compound & symmetry & case & functional & remark & result & measured \\
\hline
MoVSe4 & Pmma & - & HSE06+D3(BJ) & - & formation energy -0.73 eV/atom & - \\
Ba2IrCuO6 & Fm-3m, cubic & Ni dopant on a Cu site (Ni_Cu), substitution level 1/4 & vdW-DF2 & - & density of states within about 0.4 eV of the Fermi level 0.542 states/eV per atom; spin polarisation near the Fermi level 21.08 %; net spin moment of the cell 15.49 μB; largest spin moment on one atom 1.636 μB & - \\
MnNi14Sn & P4/mmm & - & r2SCAN & - & density of states within about 0.4 eV of the Fermi level 0.997 states/eV per atom; spin polarisation near the Fermi level -64.92 %; largest spin moment on one atom 3.723 μB & - \\
RhTeBr & - & atomically thin sheet & HSE06 & - & lattice constant a 3.728 Å; lattice constant b 6.754 Å; height between the outermost atoms 2.900 Å & - \\
Mg3Rh2NiIn3 & P-62m, hexagonal & - & PBEsol+DMFT & - & largest lasting moment of a d shell in the paramagnet 0.052 μB; largest instantaneous moment of a d shell 1.043 μB; mass enhancement of the quasiparticles 1.101 & - \\
Ta4W3 & Cm & (010) surface, 6.4 Å film & r2SCAN & - & work function 4.10 eV & - \\
HfZrNb2Sn2 & I4mm, tetragonal & neutral vacant Hf site (Va_Hf), relative to the pure elements, supercell of 30 atoms & HSE06 & doubtful: it includes the strain energy of another functional's geometry & formation energy 3.22 eV & - \\
Ti2ZnN & P6_3/mmc, hexagonal & F dopant on a N site (F_N), substitution level 1/8 & MS-PBEl & - & density of states within about 0.4 eV of the Fermi level 0.509 states/eV per atom & - \\
Ti2Sn3SSe9 & P1 & neutral S-on-Se antisite (site 8 of 9), 30-atom cell, from the pure elements & rVV10 & - & formation energy -0.44 eV & - \\
(1 0 1)-oriented NbSn2 surface & I4/mcm, tetragonal & 10.8 Å slab & PBEsol & - & surface energy 1.20 J/m2 & - \\
Hf3RhCu2 & - & slab model of the (110) surface, around 9 Å thick, {110} surface in the parent cubic setting, substitutional Ag on the outermost Cu sites & PBEsol & - & mean distance to the nearest neighbour 2.705 Å; height between the outermost atoms 7.220 Å; distance from a replaced site to the nearest atom of the rest of the film 2.805 Å & - \\
Hf3MoS4Te2Se2 & Cm & - & PET-MAD-S 1.6 (machine-learned potential) & - & bulk modulus 42 GPa & - \\
LiNbO3-type MgTiO3 & R3c & As substituting for Ti, 1 in 8 & PET-OMat-S+D3(BJ) (machine-learned potential) & - & substitution energy 5.99 eV & - \\
CaScSb & P4/nmm, tetragonal & neutral vacant Sc site (Va_Sc), relative to the pure elements, supercell of 24 atoms & OFR2 & doubtful: it includes the strain energy of another functional's geometry & formation energy 1.08 eV & - \\
(1 1 0)-oriented MgHgSe2 surface & I-42d, tetragonal & 6.4 Å slab & PBEsol & - & electron affinity 4.12 eV & - \\
Sn2Ge3 & Cm, monoclinic & - & WC & - & density of states within about 0.4 eV of the Fermi level 0.090 states/eV per atom & - \\
W2B & I4/mcm, tetragonal & - & HSEsol & - & density of states within about 0.4 eV of the Fermi level 0.415 states/eV per atom & - \\
(1 0 0)-oriented Mg5Se4Te surface & I-4m2, tetragonal & 6.4 Å slab & MS0 & - & electron affinity 2.85 eV & - \\
(1 0 0)-oriented BaIn4Bi2 surface & P4_2/mnm, tetragonal & 9.1 Å slab & PBEsol & doubtful & density of states within about 0.2 eV of the Fermi level 0.413 states/eV per atom & - \\
La4SnSe3 & I4/mmm & - & HISS & - & density of states within about 0.2 eV of the Fermi level 0.338 states/eV per atom & - \\
TlO4Br & Pnma, orthorhombic & Cd dopant on a Tl site (Cd_Tl), substitution level 1/4 & r2SCAN & doubtful & net spin moment of the cell 0.332 μB; largest spin moment on one atom 0.064 μB & - \\
(0 0 1)-oriented PtPd4Cu4 surface & I4/mmm, tetragonal & 7.4 Å slab & rev-vdW-DF2 & doubtful & density of states within about 0.2 eV of the Fermi level 0.929 states/eV per atom & - \\
Co4Zn & I4/m & (110) surface, 7.8 Å film & PBEsol & - & surface energy 2.93 J/m2 & - \\
NaBeP & P4/nmm & (100) surface, 11.2 Å film & N12-SX & - & ionization potential 3.85 eV & - \\
InSiTe3 & P-31m, trigonal & Mg dopant on an In site (Mg_In), substitution level 1/6 & TM & - & computed widest gap near the Fermi level 0.569 eV; computed gap between filled and empty levels 0.000 eV & - \\
SnGeS2Se2 & P3m1, trigonal & neutral Se-on-S antisite (Se_S) (next to 3 Ge), 24 atoms/cell & HSE12s & - & computed widest gap near the Fermi level 0.718 eV; computed gap between filled and empty levels 0.718 eV & - \\
YNbSi & P4/nmm & - & r2SCAN & - & lattice constant a 4.016 Å; lattice constant c 7.753 Å & - \\
(0 1 0)-oriented Pb3ZnSTe3 surface & Amm2, orthorhombic & 11.8 Å slab & r2SCAN & - & electron affinity 3.61 eV & - \\
Si3C2 & Imm2, orthorhombic & - & r2SCAN & - & density of states within about 0.4 eV of the Fermi level 0.080 states/eV per atom & - \\
(0 0 1)-oriented VAlF5 surface & Immm, orthorhombic & 11.3 Å slab & PBEsol+U & - & largest spin moment on one atom 2.841 μB & - \\
(11-20)-oriented ZnSe surface & R3m, rhombohedral & 4.0 Å slab & LDA & - & electron affinity 3.27 eV & ZnSe (F-43m): electron affinity = 3.9 eV \\
PtNb2S4Se2 & C2/m, monoclinic & - & r2SCAN+SOC & - & density of states within about 0.2 eV of the Fermi level 0.171 states/eV per atom & - \\